{"formula": "VN", "sg": "#225", "xc": "RPBE", "remark": "without LO-TO splitting", "top optical phonon [cm⁻¹]": 341}
{"formula": "PbSiCSn", "sg": "#160", "xc": "rev-vdW-DF2", "lattice constant a [Å]": 3.199, "lattice constant c [Å]": 27.03, "density [g/cm³]": 7.609, "mean distance to the nearest neighbour [Å]": 2.253}